DFT (PBEsol) run on Sc2Mg5Sn2C (R-3m) finished: enthalpy of formation = -0.30 eV per atom
hybrid DFT (HSE06) run on YTiO2N (P63/mmc) finished: calculated min. direct gap = 2.21 eV
DFT (r2SCAN) run on WNiP2 (P63/mmc) finished: integrated solar absorptance A_sol of an optically flat surface = 50 %, plasmonic quality factor −ε1/ε2 at 633 nm = 0.00, reflectance R at λ = 633 nm = 46 %
r2SCAN with independent particles and HSE06's gap, at long wavelengths run on LiAgSn2Te3 (R3m), gap: HSE06, wavelength: 589, thickness: 500 finished: index of refraction n(λ → ∞) at the independent-particle level = 4.43, Δn(ω→0) in the IPA = 0.339
DFT (r2SCAN) run on Y2AlSi3 (P-6m2) finished: magnetic moment = 0.00 μ_B/atom
DFT (r2SCAN) run on NdTiNbO6 (P21/c) finished: enthalpy of formation = -3.36 eV per atom
HSE06+D3 run on Zn(NH3)I (C2/m) finished: magnetic moment = 0.00 μ_B/atom
a learned potential, which relaxed it where DFT didn't run on zirconium monoboride (P63/mmc) finished: volume from machine-learning force field relaxation without DFT refinement = 13.67 Å3/atom, MLIP formation energy of the MLIP-relaxed structure = -0.759 eV per atom, energy relative to competing phases after MLIP-only relaxation = 51 meV per atom
r2SCAN+rVV10 run on dirubidium peroxide (P-62m) finished: enthalpy of formation = -1.16 eV per atom [experiment: Rb2O2 (Immm): formation enthalpy = -472 kJ/mol (298 K)]
r2SCAN+rVV10 run on BaNiSb3 (Pm-3m) finished: magnetic moment = 0.00 μ_B/atom
r2SCAN+rVV10 run on Sr(N3)Cl (P21/m) finished: ρ = 3.30 g/cm3, signed distance to the hull of all other phases (positive above) = 13 meV per atom, atomization energy per atom = 4.63 eV per atom
r2SCAN+rVV10 run on half-Heusler ScPtSb finished: magnetic moment = 0.00 μ_B/atom